DFT results

With r²SCAN, we obtain for KRb2F3 in I4/mmm, tetragonal a heat of formation of -2.59 eV/atom.
In experiments on CaMoO4 (I41/a), the formation enthalpy is -1544.6 kJ/mol (298 K). Calculations on powellite (CaMoO$_4$) with r²SCAN yield a heat of formation of -2.76 eV/atom.
With r2SCAN+rVV10, we obtain for HfNiSi$_4$ in No. 166 a heat of formation of -0.36 eV/atom.
Calculations on TiNi$_2$Al$_3$ in No. 123 with HSE (remark: doubtful: it includes the strain energy of another functional's geometry) yield a heat of formation of -0.66 eV/atom.
Calculations on KrCl$_2$ in No. 136 with r2SCAN+rVV10 yield a heat of formation of -0.06 eV/atom.
Calculations on ScAsO3 in R3m with GGA-PBEsol yield a heat of formation of -2.43 eV/atom.
With optB86b-vdW, we obtain for Pt$_2$CuAu in No. 139 (remark: doubtful: it includes the strain energy of another functional's geometry) a heat of formation of -0.01 eV/atom.
With r²SCAN, we obtain for TaV$_2$N in No. 12 a heat of formation of -0.84 eV/atom.